Calculated properties

formula; space group; case; theory; remark; result
BaPt2Ga; P63/mmc; -; r²SCAN; -; "Pt-site V_zz 23.0 ×10²¹ V/m²; asymmetry parameter of the electric field gradient at Pt 0.00"
SrIn2N2; P63/mmc; -; r2SCAN+SOC; The undoped crystal's own electrons and holes change the coefficient by 10 μV/K or more up to 10¹⁹ per cm³ at 900 K, and the second set's often at heavier doping and lower temperature too. Those values hang on the gap, and on giving electrons and holes the same relaxation time. r2SCAN usually makes a gap too narrow. HSE06 gives these bands a gap of 1.12 eV; carrier concentration n = p in the undoped material at room temperature 3.3e+13 cm⁻³
TlZr2(PO4)3; R-3c; at 300 K; r²SCAN; -; "median mean free path of heat-carrying phonons 2.1 nm; thermal-conductivity-weighted median phonon lifetime 0.99 ps"
La2ZnGe; P21/m; -; r²SCAN; -; ΔE_f -0.7 eV per atom
ZrO2; Pca21; interstitial Ni, in the growth that favours it most; r2SCAN with HSE06 band edges; further charges may be stable; ΔE_f(q = +1) with the Fermi energy at the VBM -0.15 eV
Zr3CoP2; P21/m; -; r²SCAN; -; g(E_F) 0.46 per eV per atom
Cs2CrSnCl6; I4/mmm; -; r2SCAN+U+rVV10; -; "distance between the nearest chromium and chlorine atoms 2.42 Å; distance between the nearest tin and chlorine atoms 2.75 Å; distance between the nearest cesium and chlorine atoms 3.68 Å"
Sr2Pd6AuGe; C2/m; 197Au Mössbauer spectrum; r²SCAN; -; "ΔE_Q(Au) -3.55 mm/s; Au-site V_zz -33.1 ×10²¹ V/m²; asymmetry parameter of the electric field gradient at Au 0.25"